Calculated properties

Within ωB97X-D3(BJ), gaseous SiH2Et (name: ethyldihydridosilicon) is found to have a Hirshfeld charge on the Si atom of 0.22 e, a Hirshfeld charge on each lone H on the central Si of -0.07 e, a Hirshfeld charge on the ethyl ligand of -0.07 e, a Hirshfeld spin population on the Si atom of 0.81, a Hirshfeld spin population on each lone H on the central Si of 0.04 and a Hirshfeld spin population on the ethyl ligand of 0.10.
gaseous SiH(OEt)3 (name: triethoxysilane) was studied in ωB97X-D3(BJ), where its Hirshfeld charge on the Si atom equals 0.49 e, its Hirshfeld charge on the lone H on the central Si equals -0.08 e, its least positive Hirshfeld charge on one ethoxo ligand equals -0.14 e and its most positive Hirshfeld charge on one ethoxo ligand equals -0.13 e.
Within ωB97X-D3(BJ), gaseous SiH3(SMe) (name: (methanethiolato)silane) is found to have a Hirshfeld charge on the Si atom of 0.28 e, a Hirshfeld charge on each lone H on the central Si of -0.06 e and a Hirshfeld charge on the methanethiolato ligand of -0.07 e.
gaseous Si(CH2tBu)F3 (name: trifluoro(neopentyl)silane) was studied in ωB97X-D3(BJ), where its Hirshfeld charge on the Si atom equals 0.57 e, its Hirshfeld charge on the neopentyl ligand equals 0.01 e and its Hirshfeld charge on each F atom equals -0.19 e.
Within ωB97X-D3(BJ), gaseous HNSi⁻ (doublet, anion of: iminosilylene) (remark: more diffuse functions might bind the anion more; the ion is at best metastable) is found to have a Hirshfeld charge on the Si atom of -0.46 e, a Hirshfeld charge on the NH group of -0.54 e, a Hirshfeld spin population on the Si atom of 0.87 and a Hirshfeld spin population on the NH group of 0.13.
Within ωB97X-D3(BJ), gaseous SiHBr3 (name: tribromosilane) is found to have a Hirshfeld charge on the Si atom of 0.28 e, a Hirshfeld charge on the H atom of -0.05 e and a Hirshfeld charge on each Br atom of -0.08 e.
Within ωB97X-D3(BJ), gaseous SiHBrI2 (name: bromodiiodosilane) is found to have a Hirshfeld charge on the Si atom of 0.22 e, a Hirshfeld charge on the H atom of -0.05 e, a Hirshfeld charge on the Br atom of -0.08 e and a Hirshfeld charge on each I atom of -0.04 e.
Within ωB97X-D3(BJ), gaseous SiMe(OEt)3⁺ (doublet, cation of: triethoxy(methyl)silane) is found to have a Hirshfeld charge on the Si atom of 0.57 e, a Hirshfeld charge on the methyl ligand of 0.04 e, a least positive Hirshfeld charge on one ethoxo ligand of -0.02 e, a most positive Hirshfeld charge on one ethoxo ligand of 0.43 e, a Hirshfeld spin population on the Si atom of 0.01 and a Hirshfeld spin population on the methyl ligand of 0.00.